Simulation summary

GeSi₁₁ in P1, No. 1, substitutional boron impurity at the silicon site (site 4 of 6), sublattice concentration 1/33 by GGA-PBE → lattice constant a 5.434 Å, b-axis length 6.671 Å, c lattice constant 7.715 Å, mean dopant-site bond length (CN = 4) 2.077 Å, lattice volume change on a per-atom basis -2.616 %
FeNi in Pmmn, No. 59, (1 0 0) surface, 6.3 Å thick film by MEAM (force field) → surface energy γ 2.2 J/m^2
monoclinic hafnium oxide, (0 1 0) surface, 10.4 Å thick film by r²SCAN → ionization potential (IP) 3.8 eV
W₂S₃Se in P3m1, No. 156, neutral hydrogen in an interstitial position, relative to the pure elements, supercell of 24 atoms by TPSS (remark: doubtful: it includes the strain energy of another functional's geometry) → formation energy 1.4 eV
VTiC₂ in R3̄m, No. 166, (101̄0) surface, 5.2 Å thick film by GGA-PBE → near-Fermi-level density of states (DOS, window half-width ≈ 0.2 eV) 0.595 states/eV per atom
AgP₂SbSe₆ in C2, No. 5, freestanding sheet, thickness of 2 layers by HSE06@PBE → conduction band minimum below the vacuum level 3.8 eV
AlWN₂ in P3m1, No. 156, (112̄0) surface, 4.5 Å thick film by SevenNet-0 (machine-learned potential) → surface energy γ 1.1 J/m^2
LiNaN₂O₆ in R3̄, No. 148, substitutional calcium impurity at the lithium site, sublattice concentration 1/4 by SevenNet-l3i5 (machine-learned potential) → substitution energy E_sub -2.6 eV
Zr₃Si₂GeN₈ in C2, No. 5 by GGA-PBEsol → effective mass of electrons 0.70 m0
Ge₇Si in Amm2, No. 38, substitutional boron impurity at the silicon site, sublattice concentration 1/4 by GGA-PBE (remark: doubtful: it includes the strain energy of another functional's geometry) → substitution energy E_sub 0.9 eV
Y3LuO6 in Cm by HSE06@PBE → calculated electronic band gap 6.0 eV
Ti₂CN in P4/mmm, No. 123, substitutional selenium impurity at the carbon site, sublattice concentration 1/8 by GGA-PBEsol → substitution energy E_sub 2.8 eV